r²SCAN ΔSCF on r²SCAN+rVV10 geometries run on clean (110)-oriented RuAl surface, surface Ru atom (bonded to 6 Al and 4 Ru, and to N of the adsorbate; 0.1 Å above the adsorbate-free surface's top heavy atom; one of 2 alike) beside intact adsorbed N2H4, 1.00 nm⁻² coverage (remark: its lab check passed, but had no case like this) finished: XPS chemical shift of Ru 3d5/2 from the substrate component = 0.21 eV, initial-state component of the Ru 3d5/2 binding energy shift with respect to the substrate line = 0.30 eV, relaxation contribution to the Ru 3d5/2 chemical shift with respect to the substrate peak = -0.09 eV